First-principles data

tetragonal chromium iron nickel carbide Cr₃Fe₃Ni₂C₂ [P4̄m2, #115] (+0.8% uniaxial strain along [110]) was studied in PBEsol (remark: doubtful), where its average DOS within approximately ±0.2 eV of the Fermi level equals 1.069 states/eV per atom, its spin polarisation in the vicinity of the Fermi level equals -20.32 %, its maximum spin magnetic moment on a single atom equals 1.677 μ_B, its strain energy equals 0.499 meV atom⁻¹ and its uniaxial stress (tension positive) equals 2.175 GPa.
tetragonal SrPd₂AsBi [I4mm, #107] was studied in LAK, where its average DOS within approximately ±0.2 eV of the Fermi level equals 0.402 states/eV per atom.
orthorhombic ZrTiSiGe [Pmm2, #25] was studied in PBE, where its average DOS within approximately ±0.2 eV of the Fermi level equals 0.436 states/eV per atom.
Within PBEsol, Mg2Co3Cu3C2 [P-4m2] is found to have an average DOS within approximately ±0.2 eV of the Fermi level of 0.599 states/eV per atom.
Within PBEsol, CuPt-type Ga₂AsSb (+3% uniaxial strain along [0001], other dimensions held) (remark: doubtful) is found to have an average DOS within approximately ±0.2 eV of the Fermi level of 0.030 states/eV per atom.
monoclinic nickel telluride Ni₃Te₂ [P2₁/m, #11] (+1% biaxial strain in the (001) plane) was studied in revPBE, where its average DOS within approximately ±0.2 eV of the Fermi level equals 1.007 states/eV per atom, its strain energy equals 1.377 meV atom⁻¹ and its mean in-plane normal stress in the tension-positive convention equals 1.196 GPa.
hexagonal MgBi intermetallic [P6̄m2, #187] (+1% biaxial strain in the (0001) plane) was studied in RPBE, where its average DOS within approximately ±0.2 eV of the Fermi level equals 0.524 states/eV per atom and its average Fermi velocity equals 10.00 10⁵ m/s.
rhombohedral Fe₃TeO₆ [R3, #146] was studied in LDA, where its average DOS within approximately ±0.2 eV of the Fermi level equals 0.681 states/eV per atom, its spin polarisation in the vicinity of the Fermi level equals -55.44 % and its maximum spin magnetic moment on a single atom equals 3.492 μ_B.
Within rVV10, tetragonal RhPd intermetallic [P4/mmm, #123] (-1.2% uniaxial strain along [110]) is found to have an average DOS within approximately ±0.2 eV of the Fermi level of 1.784 states/eV per atom and an average Fermi velocity of 3.520 10⁵ m/s.
Within PBEsol, trigonal LiVS₂ (lithium vanadium disulfide) [P3̄m1, #164] is found to have an average DOS within approximately ±0.2 eV of the Fermi level of 0.445 states/eV per atom and an average Fermi velocity of 2.957 10⁵ m/s.
Within PBEsol, rhombohedral GeHfCSn [R3m, #160] is found to have an average DOS within approximately ±0.2 eV of the Fermi level of 0.466 states/eV per atom.
hexagonal cerium iridium boride CeIr₃B₂ [P6/mmm, #191] was studied in PBE (remark: doubtful), where its average DOS within approximately ±0.2 eV of the Fermi level equals 0.830 states/eV per atom.
rhombohedral AuInSeTe [R3m, #160] (+0.8% uniaxial strain along [0001]) was studied in PBE, where its average DOS within approximately ±0.2 eV of the Fermi level equals 0.232 states/eV per atom and its average Fermi velocity equals 4.256 10⁵ m/s.
B2 nickel monoaluminide [Pm3̄m, #221] (+2% uniaxial strain along [110], other dimensions held) was studied in r2SCAN+rVV10, where its average DOS within approximately ±0.2 eV of the Fermi level equals 0.421 states/eV per atom and its average Fermi velocity equals 7.009 10⁵ m/s.
Within PBEsol, orthorhombic Pt₃Pd₃GeSi₂ [Amm2, #38] is found to have an average DOS within approximately ±0.2 eV of the Fermi level of 0.198 states/eV per atom.
trigonal Pb₃C₂Ge [P3m1, #156] was studied in LDA (remark: doubtful: the k-mesh, or the interpolation on it, may be too coarse), where its average DOS within approximately ±0.2 eV of the Fermi level equals 0.244 states/eV per atom.
Within PBEsol, tetragonal barium scandium silver antimonide BaScAg₂Sb₄ [P4mm, #99] is found to have an average DOS within approximately ±0.2 eV of the Fermi level of 0.562 states/eV per atom.
Within PBEsol, hexagonal magnesium copper oxide MgCuO₂ [P6̄m2, #187] (-1% biaxial strain in the (0001) plane) is found to have an average DOS within approximately ±0.2 eV of the Fermi level of 0.449 states/eV per atom, an average Fermi velocity of 3.003 10⁵ m/s and a strain energy of 2.066 meV atom⁻¹.
A 2D form of TaS₂ (tantalum(IV) sulfide) was studied in WC, where its average DOS within approximately ±0.2 eV of the Fermi level equals 0.492 states/eV per atom.
Within PBEsol, trigonal Ni₂In₃ intermetallic [P3̄m1, #164] is found to have an average DOS within approximately ±0.2 eV of the Fermi level of 0.370 states/eV per atom.
Within RPBE, a 2D form of indium gallium selenide In₂GaSe₄ (+1.5% biaxial strain in its plane) is found to have an average DOS within approximately ±0.2 eV of the Fermi level of 0.413 states/eV per atom.
Within PBEsol, Cr2In [I4/mmm] (+5.4% shear strain between [100] and [001]) is found to have an average DOS within approximately ±0.2 eV of the Fermi level of 0.916 states/eV per atom, an average Fermi velocity of 2.719 10⁵ m/s, a strain energy of 12.74 meV atom⁻¹ and a shear component of the stress tensor of 5.320 GPa.
KLaPt2Sb2 [Pmm2] (-1.5% biaxial strain in the (001) plane) was studied in vdW-DF-cx, where its average DOS within approximately ±0.2 eV of the Fermi level equals 0.558 states/eV per atom.
Within MS2, LiAg2As [Fm-3m] is found to have an average DOS within approximately ±0.2 eV of the Fermi level of 0.134 states/eV per atom.